Calculated properties

Calculations on K3CoS3 [C2/m] with DFT (r2SCAN) yield a crystallographic density Dx of 2.31 g/cm^3, an energy relative to competing phases of 9 meV/atom and a cohesive energy Ec of 3.37 eV atom⁻¹.